When the TiTaPtAl3(010) surface [Amm2] (11.6 Å film) is calculated with HSE, the theoretical E_g is 0.00 eV.
When TaNb14Sn [P4/mmm] is calculated with vdW-DF2, the N(E) within ~0.4 eV of E_F is 1.167 states/eV per atom.
When carbon-site oxygen (site 1 of 2) in GeSi11C2 [R3m] (1 in 6) is calculated with r²SCAN, the unit-cell parameter a is 3.744 Å, the lattice constant c is 62.33 Å, the mean shortest interatomic distance from the doping site is 1.656 Å and the ΔV_atom/V_atom is 3.380 %.
When the Ca3Zn4(010) surface [Immm] (11.1 Å film) is calculated with MACE-MPA-0 (machine-learned potential), the E_surf is 0.73 J/m².
When the (11-20) surface of LaYCu2Si2 [P-3m1] (8.3 Å film) is calculated with MS-PBEl (remark: doubtful: the cells may differ in a second way, such as a distortion that only some of them made, so their differences needn't come from the stated change), the N(E) within ~0.2 eV of E_F is 0.363 states/eV per atom.
We ran WC on titanium-site hafnium in TiRhAs [Pnma] (1 in 8) (remark: doubtful: it includes the strain energy of another functional's geometry) and found that its substitution energy is -0.25 eV.
When a neutral vacant indium site (site 3 of 3) in In3Al4P6As [Cm] (42-atom cell) is calculated with r²SCAN (remark: doubtful: the moment doesn't fit the electron count, so bands are partly filled on this k-mesh), the theoretical widest band gap in the vicinity of the Fermi level is 1.170 eV and the theoretical energy separation between the highest filled and lowest empty states is 0.000 eV.
When the NiAl2(100) surface [C2/m] (19.2 Å film) is calculated with LDA (remark: doubtful: it includes the strain energy of another functional's geometry), the E_surf is 1.30 J/m².
We ran HSE on LiCaCl3 [R3c] and found that its unit-cell parameter a is 6.697 Å and its lattice constant c is 18.30 Å.
When the Mo2Al(10-11) surface [P-3m1] (6.6 Å film) is calculated with HSE12s, the N(E) within ~0.2 eV of E_F is 0.407 states/eV per atom.
We ran GGA-PBEsol on lanthanum-site zirconium in LaNiO6At [P312] (1 in 6) and found that its total magnetization of the cell is 0.933 μB and its largest local spin magnetic moment μ_spin is 0.110 μB.
We ran r²SCAN on Ti4Mo [P21/m] and found that its average volume per atom is 16.7 Å^3/atom.